Within DFT-r2SCAN, an O atom (bonded to 2 In and 2 Zn; 3.52 Å from the defect) at an O vacancy (charge 0; the missing O was bonded to 1 In, 2 Ga and 1 Zn; nearest metals Ga at 1.8 Å, In at 1.8 Å, Zn at 2.5 Å, Ga at 2.5 Å and Ga at 3.5 Å) in amorphous In-Ga-Zn oxide (In:Ga:Zn = 3:2:1) (remark: such values missed their lab check; a learned potential made the glass) is found to have a ¹⁷O quadrupole coupling C_Q (eQV_zz/h) of 3.06 MHz and an electric-field-gradient (EFG) asymmetry η of 0.72.
an adlayer of OH on Al/Cu-terminated η2-CuAl(001) (axes b < c < a) (1.23 nm² cell) was studied in optB88-vdW//rev-vdW-DF2 (remark: not checked against measurements; the surface itself rearranges; at best metastable in rev-vdW-DF2; lies above a mixture of thinner and denser layers in rev-vdW-DF2; may be far too high, as forms that rebuild the surface were set aside), where its mean formation energy per adsorbate at 8.1 per nm², against H2O(g) and H2(g) equals -1.54 eV and its mean formation energy per adsorbate at 12.2 per nm², against H2O(g) and H2(g) equals -1.34 eV.
The bound Cl–vacancy pair, with the vacancy on the N site, in molybdenum mononitride (space group Pnma) (Cl adjacent to 6 Mo and 7 N) was studied in DFT-r2SCAN, where its shortest chlorine-molybdenum distance equals 2.33 Å, its shortest chlorine-nitrogen distance equals 2.83 Å and its Cl offset from the closest perfect-lattice N position (a vacancy) equals 0.09 Å.
Se on Si's site next to interstitial F in diamond cubic Si (space group Fd-3m) (charge 0, spin 1/2, about Cs symmetry, nucleus: Si with 3 Si at 2.34 Å and 1 Se at 2.41 Å, 4.15 Å from the atom with the most spin) was studied in r2SCAN on HSE06 geometries (remark: probably depends on the cell's size; sensitive to the k-mesh; the isotropic part lacks core polarization), where its ²⁹Si a_iso equals -9.87 MHz and its anisotropic ²⁹Si hyperfine constant b (A∥ = a + 2b) equals -6.94 MHz.
A Ga atom (with a share of the trapped electrons; neighbours O at 1.79, 1.91 and 2.03 Å; nearest metal Ga at 2.43 Å; 1.8 Å from the defect) at an O vacancy (charge 0; the missing O was bonded to 1 In and 2 Ga; nearest metals Ga at 1.3 Å, Ga at 1.8 Å, In at 2.4 Å, Ga at 3.3 Å and Ga at 3.6 Å) in amorphous In-Ga oxide (In:Ga = 1:5) was studied in DFT-r2SCAN (remark: not checked against measurements; a learned potential made the glass; with the core hole its sign may differ), where its Ga 1s binding energy shift in the initial-state approximation, relative to the Ga mean in the pristine film equals -0.58 eV and its Ga 1s BE shift (initial state only, same atom, defective minus pristine) equals -0.13 eV.
breaking of the Si-H bond of SiF3-H by HF2⁻ ions accompanied by NH4⁺ in aqueous solution (extra explicit H2O: 3, etchant: 1 mol/L, preassociated, mechanism: associative) was studied in ωB97M-V/SMD//B3LYP-D4 (remark: this method missed its lab check; no saddle was found, so a constrained structure stands in for it), where its free energy of TS1 (Si–O formation with H transfer) relative to the isolated reactants at 25 °C equals 31.7 kJ/mol.
Within HSE06 on r2SCAN geometries, an O atom (bonded to 1 In and 3 Zn; 2.68 Å from the defect) at an O vacancy with one H 2.7 Å away (charge -1; as H on metal; the missing O was bonded to 1 In, 1 Ga and 1 Zn; the metals nearest to the vacant site are In at 1.3 Å, Ga at 1.6 Å, Zn at 2.7 Å, In at 3.1 Å and Ga at 3.4 Å) in amorphous InGaZnO4 (cooled at 270 K/ps) (remark: such values missed their lab check; a learned potential made the glass; metals trap two of the electrons, and in HSE06 such forms are almost never as stable as charge +1) is found to have a ¹⁷O quadrupole coupling C_Q (eQV_zz/h) of -1.82 MHz.
the gas-phase silylation Ni(acac)2 + SiH2Cl2 → Ni(SiHCl2)(acac) + Hacac (Hacac: acetylacetone (enol), acac: acetylacetonate) was studied in ωB97X-D3(BJ) (remark: a ground state's spin is unsure; an atom bridges the metal and another atom in the product), where its molar reaction entropy ΔrS at T = 298 K and p = 1 bar equals 0.8 J/(mol K) and its ZPE correction to ΔH_rxn equals 8.1 kJ/mol.